First-principles data

With HSE06 ΔSCF on r²SCAN+rVV10 geometries, we obtain for an N atom (in C6H19GaN3; bonded to H, 2 C and Ga; donating an H bond to O) of reacted Ga(NMe2)3 (turned into C6H19GaN3 (with H from the slab, on O)) on α-cristobalite SiO2(101) with 4.9 Q³ silanols/nm² (coverage 0.61 per nm²) (remark: its lab check passed, but had no case like this; other products may be lower) a N 1s core ionization energy (relative to the vacuum level of the surface with no adsorbate, calibrated using one experimental peak) of 406.51 eV.
With PBEsol ΔSCF on r²SCAN+rVV10 geometries, we obtain for a surface N atom (bonded to 2 H and Si, and to Si of the adsorbate; donating an H bond to N; level with the adsorbate-free surface's top heavy atom) beside the adsorbed product of the step N-H* + N-Si(SiCl3)Cl2* → (N)2Si(SiCl3)Cl* + HCl (earlier: Si2Cl6 binds at N-H and loses Cl as HCl; SiCl3 = trichlorosilyl) on (0001) face of beta-Si3N4 bearing 6.0 NH2 and 6.0 NH species per square nanometre (coverage 0.67 per nm²) (remark: its lab check passed, but had no case like this; the product may have lower forms) a N 1s core ionization energy (relative to the vacuum level of the surface with no adsorbate, calibrated using one experimental peak) of 402.62 eV and a N 1s binding energy shift relative to the substrate peak of 2.06 eV.
Calculations on an N atom (bonded to 2 C and Si; one of 2 alike) of intact adsorbed SiH(NMe2)3 on surface-hydroxylated m-HfO2(-111) (2.3 OH_t and 2.3 OH_br per nm²) (coverage 0.76 per nm²) with PBEsol ΔSCF on r²SCAN+rVV10 geometries (remark: its lab check passed, but had no case like this) yield a N 1s core ionization energy (relative to the vacuum level of the surface with no adsorbate, calibrated using one experimental peak) of 403.92 eV.